At the WC level, monoclinic Ga2STe2 in Cc (remark: doubtful: it includes the strain energy of another functional's geometry) shows a formation energy of -0.38 eV per atom.

At the r2SCAN meta-GGA level, orthorhombic Rb2Cu2OSe in Amm2 shows an electron effective mass m* of 0.47 m₀.

At the DFT (PBEsol) level, orthorhombic InAlB2Sb4 in Pmm2 shows a V/N of 24.2 Å3/atom.

At the DFT (PBEsol) level, rhombohedral BiCu2Sn4 in R-3m shows a C44 of 24.12 GPa, a ν_VRH of 0.387, a longitudinal sound speed in the polycrystalline material of 3.315 km s⁻¹, a polycrystalline transverse sound velocity of 1.421 km s⁻¹ and a θ_D from elastic constants of 166.8 K.

According to r2SCAN meta-GGA, rhombohedral Li2CdSnBr6 in R3 has a min. optical phonon freq. at Γ (imag. as negative) of 50.86 cm⁻¹, an ε_∞ (isotropic average) of 4.246 and a zero-frequency electronic refractive index (directional average) of 2.061.

According to HSE06 hybrid DFT, CrRh in P4/mmm has a bulk elastic modulus of 299 GPa.

At the PET-OMAD-S (machine-learned potential) level, A15 Mo3Ga shows a shear modulus (VRH average) of 122.3 GPa, a modulus of elasticity (Hill average) of 311.8 GPa, a C11 of 444.1 GPa, a C12 of 124.2 GPa, a C44 of 102.1 GPa and a highest Γ-point phonon frequency of the simulation cell of 265.1 cm⁻¹.

At the HISS+SOC level, tetragonal TiNbWAl in P4mm shows a bulk elastic modulus of 184 GPa.

According to r²SCAN+D3(BJ)-ATM, triclinic Cu2TlAlOSe3 in P1 has a V/N of 20.1 Å3/atom.

According to DFT (PBEsol), tetragonal Ca2NF (calcium nitride fluoride) in I41/amd has a formation energy of -2.11 eV per atom.

According to SOGGA, Ga6NPSb4 in Pmm2 has a formation energy of -0.06 eV per atom.

According to HSE06 hybrid DFT, tetragonal TaNi2Si2 in I4/mmm has a V/N of 12.6 Å3/atom.

At the DSH level, cubic LiTiIrSi in F-43m shows a calculated band gap of 1.79 eV.

At the PET-OMat-S (machine-learned potential) level, tetragonal GaAl3P2Sb2 in P-4m2 (+2% uniaxial strain along [001]) shows a V/N of 25.3 Å3/atom.

According to r²SCAN+SOC, orthorhombic RhPtAl2 in Pmmm has a formation energy of -1.06 eV per atom.

At the r2SCAN meta-GGA level, triclinic MgBePb2P2As2 in P1 shows a formation energy of -0.16 eV per atom.

At the r2SCAN meta-GGA level, Na3Ag3Sb2 in R-3m (+1% uniaxial strain along [0001]) shows a min. optical phonon freq. at Γ (imag. as negative) of 41.91 cm⁻¹.

At the DFT (PBEsol) level, hexagonal La2CuZnSi2 in P-6m2 shows a density of electronic states g(E) within roughly 0.2 eV on either side of the Fermi level of 0.881 states/eV per atom, a shear modulus (VRH average) of 46.52 GPa, a modulus of elasticity (Hill average) of 117.9 GPa, a C11 of 162.1 GPa, a C12 of 50.21 GPa and a C13 of 60.84 GPa.

According to HSE06 hybrid DFT, tetragonal Sr2Ca2Sb2S in I4/mmm (on the lattice of Sr2Ca2Bi2S) (remark: without LO-TO splitting) has a highest Γ-point phonon frequency of 391 cm⁻¹.

According to PET-MAD-S 1.6 (machine-learned potential), orthorhombic Mo2RhCu in Pmmm has a bulk elastic modulus of 231 GPa.

According to DFT-LDA, orthorhombic LaNiIn2Si in Imm2 has a density of electronic states g(E) within roughly 0.2 eV on either side of the Fermi level of 0.293 states/eV per atom.

According to HSE03, Hf2TiNbN4 in P2/m has a density of electronic states g(E) within roughly 0.2 eV on either side of the Fermi level of 0.335 states/eV per atom.

According to EAM (force field), Cu3Au-type TiPt3 (+2% uniaxial strain along [111], other dimensions held) (remark: without LO-TO splitting) has a highest Γ-point phonon frequency of 234 cm⁻¹.

According to DFT (PBEsol), monoclinic PbZrO3 (lead zirconate) in P21/m (at 4 GPa) (remark: without LO-TO splitting) has a highest Γ-point phonon frequency of 654 cm⁻¹.